{"formula": "Sc3Y3MgSe8", "sg": "#166", "case": "neutral V_Sc, 30-atom supercell, referenced to the pure elements", "xc": "PET-MAD-S 1.6 (machine-learned potential)", "defect formation energy [eV]": 1.0}
{"formula": "Mo3GeSi5 (010) surface", "sg": "#44", "case": "9.6 Å thick", "xc": "WC", "remark": "doubtful: it includes the strain energy of another functional's geometry", "surface energy [J/m2]": 3.0}
{"formula": "PdYBC (100) surface", "sg": "#129", "case": "5.6 Å thick", "xc": "DFT (PBEsol)", "calculated band gap [eV]": 0.0}
{"formula": "ordered HgS0.75Se0.25", "sg": "#156", "case": "neutral V_S (site 1 of 6), 48-atom supercell, referenced to the pure elements", "xc": "r2SCAN meta-GGA", "remark": "doubtful: it includes the strain energy of another functional's geometry", "defect formation energy [eV]": 1.0}
{"formula": "Ga6InP3As4", "sg": "#160", "case": "neutral P_Ga (site 4 of 6), 42-atom supercell, referenced to the pure elements", "xc": "r2SCAN meta-GGA", "defect formation energy [eV]": 2.9}
{"formula": "Pu5Os3", "sg": "C2/c", "xc": "AM05", "density of states within about 0.4 eV of the Fermi level [states/eV per atom]": 2.951, "spin polarisation near the Fermi level [%]": 76.34, "largest spin moment on one atom [μB]": 4.852}
{"formula": "Zn2Hf3 (101) surface", "sg": "#123", "case": "9.5 Å thick", "xc": "DFT (PBEsol)", "surface energy [J/m2]": 2.1}
{"formula": "SnCd4S3Te2", "sg": "#160", "xc": "r2SCAN meta-GGA", "calculated band gap [eV]": 0.0}
{"formula": "Zn2PBr", "sg": "I-42d", "case": "neutral Br-on-P antisite, 32-atom cell", "xc": "r2SCAN meta-GGA", "mean outward shift of the defect site's first shell of neighbours [Å]": 0.347, "largest shift of a host atom [Å]": 0.425}
{"formula": "ordered Mg0.25Cd0.75S0.75Se0.25", "sg": "#6", "xc": "r2SCAN meta-GGA", "lattice constant a [Å]": 6.772, "lattice constant b [Å]": 4.170, "lattice constant c [Å]": 7.226}
{"formula": "MnP-type NiSi (001) surface", "sg": "#62", "case": "13.8 Å thick", "xc": "HSEsol", "work function [eV]": 4.6, "experiment": "NiSi (Pnma): work function = 4.84 eV"}
{"formula": "PtHfSi2 (010) surface", "sg": "#31", "case": "5.7 Å thick", "xc": "r2SCAN meta-GGA", "remark": "doubtful", "density of states within about 0.2 eV of the Fermi level [states/eV per atom]": 0.354}